When monoclinic Hf3N6NbTi2 (C2/m) is calculated with r²SCAN, the V/N is 11 Å^3/atom.
When tetragonal Au2Na4O (P4/nmm) (spin-orbit: if heavy) is calculated with the bands' velocities (r2SCAN, with PBEsol's spin-orbit correction), the Drude plasma frequency calculated with r2SCAN is 4.54 eV.
When monoclinic Cs3CuSeSiTe3 (Cm) (temperature: 300) is calculated with HSE06, the phonon thermal conductivity along c at 300 K from Boltzmann transport calculations with the HSE06 hybrid functional is 0.38 W/m-K.
When the (0001) surface of TlLaSn3Se5 (R3m) is calculated with r²SCAN (remark: may be polar), the surface energy is 0.6 J m⁻².
We ran r2SCAN+rVV10 on orthorhombic Al3CaF12NO2 (Cmcm) and found that its V/N is 14 Å^3/atom.
When orthorhombic CuRbS3Te (Pbca) is calculated with r²SCAN, the r2SCAN electronic dielectric constant is 6.42.
We ran r2SCANh on orthorhombic S2SeSrZr (Pnma) and found that its computed minimum direct band gap is 1.80 eV, its computed electronic band gap Eg with SOC included is 1.72 eV, its mass per unit volume is 4.32 g/cm^3 and its signed distance to the hull of all other phases (positive above) is 33 meV/atom.
We ran strained cells' stresses (r2SCAN+rVV10) on orthorhombic Ga6LiSi (Imm2) and found that its longitudinal modulus used as AMSET input is 107 GPa.
We ran r²SCAN on the (11-20) surface plane of rhombohedral BCPSi (R3m) and found that its ionization potential (IP) is 5.4 eV.
When the (21-31) surface plane of rhombohedral ordered Sn0.75Ge0.25Te (R3m) is calculated with r2SCAN+rVV10, the surface energy is 0.4 J m⁻².
When cubic Ba2BiGaO6 (Fm-3m) is calculated with r²SCAN, the mass per unit volume is 7.75 g/cm^3, the signed distance to the hull of all other phases (positive above) is 5 meV/atom and the cohesive energy per atom is 4.79 eV/atom.
When HgHfB2O6 (R-3) (temperature: 300) is calculated with Boltzmann equation in PET-MAD, on a structure that the potential relaxed and DFT didn't, the mean lattice thermal conductivity κL at 300 K (BTE, machine learning potential) is 3.86 W/m-K, the κL along the highest-κL direction (BTE, MLIP, 300 K) is 4.24 W/m-K, the lattice contribution to the thermal conductivity at 300 K, minimized over direction (Boltzmann equation, ML interatomic potential) is 3.12 W/m-K, the max-to-min anisotropy ratio of the phonon thermal conductivity at 300 K from BTE calculations with a machine-learned force field is 1.36, the mean phonon thermal conductivity κph at 300 K for isotopically pure material (Boltzmann transport, machine-learned force field) is 3.92 W/m-K and the avg. phonon linewidth/frequency (300 K, BTE, ML potential) is 2.12 %.
We ran r2SCAN+rVV10 on rhombohedral (PH4)Cl·3HF (R3) and found that its V/N is 12 Å^3/atom.
We ran r²SCAN on tetragonal N5Sc4Ti (I4/m) and found that its V/N is 11 Å^3/atom.
We ran r2SCAN+rVV10 on orthorhombic CuLa2S5Sb (Pnma) and found that its min. optical phonon freq. is -9 1/cm and its frequency of the highest optical mode at the Γ point (LO–TO splitting included) is 338 1/cm.
When rhombohedral Br3NaSr (R3c) (temperature: 300) is calculated with Boltzmann equation in r2SCAN, the mean relative spectral width of the phonon modes at 300 K from Boltzmann transport theory at the r²SCAN level is 5.80 %.
When the (10-10) surface plane of rhombohedral K4Sb10Sn6Zn7 (R3c) is calculated with r²SCAN (remark: may be polar), the surface energy is 0.4 J m⁻².
We ran a learned potential, harmonic, on a structure that the potential relaxed and DFT didn't on tetragonal Ca2FGa2N2Na (I4/mmm) and found that its minimum optical mode frequency at Γ from a machine-learning force field (MLFF, imaginary modes negative) is 92 1/cm, its MLIP highest zone-center phonon frequency without the non-analytical correction is 702 1/cm, its lowest phonon frequency at cell-doubling wavevectors from a machine-learning potential (negative if imaginary) is 51 1/cm, its wavenumber of the largest imaginary mode from a machine-learned force field (written as negative, 0 if absent) is 0 1/cm, its highest phonon frequency from a machine-learned interatomic potential is 705 1/cm and its average phonon frequency from a machine-learning interatomic potential is 254 1/cm.
We ran r2SCAN, with independent particles on LaIr2Si2 (I4/mmm) and found that its imaginary refractive index k of the film at 193 nm is 2.15, its thin-film refractive index (n) at λ = 193 nm is 2.02 and its thickness for OD 3 at 193 nm is 49 nm.
We ran PBEsol on the (001) surface of Ta2Nb2Re3 (I4/mmm) and found that its surface energy is 3.5 J m⁻².
We ran r²SCAN on monoclinic CuO8Ta3 (C2/c) and found that its formation enthalpy is -2.7 eV/atom.
We ran r²SCAN on tetragonal Au2SnY2 (P42/mnm) and found that its V/N is 23 Å^3/atom.
When orthorhombic Cu2NaO4V (Pmn21) is calculated with r2SCAN+U, the computed band gap is 1.9 eV.
When tetragonal GaNb2Ti (P42/mmc) is calculated with r²SCAN, the formation enthalpy is -0.3 eV/atom.